DFT results

Crystal  Case  Functional  Remark  Quadrupole coupling C_Q of ⁶⁷Zn [MHz]  Field-gradient asymmetry η
amorphous InGaZnO4 quenched at 270 K/ps  Zn atom (bonded to 4 O; 3.87 Å from the defect) at an O vacancy (charge 0; the missing O was bonded to 1 In, 2 Ga and 1 Zn; nearest metals In at 1.2 Å, Ga at 1.7 Å, Ga at 2.3 Å, Zn at 2.6 Å and In at 3.6 Å)  DFT (r2SCAN)  such values missed their lab check; a learned potential made the glass  30.2  0.65